Simulation summary

| compound | space group | system | method | average nearest-neighbor distance [Å] | minimum distance from Hf to its nearest neighbors [Å] | longest Hf–neighbour distance in the first coordination sphere [Å] |
|---|---|---|---|---|---|---|
| Hf1 Pt1 S2 Se2 | P2/m, No. 10 | +1.12% shear deformation between [001] and [010] | PBE+D3(BJ) | 2.491 | 2.545 | 2.658 |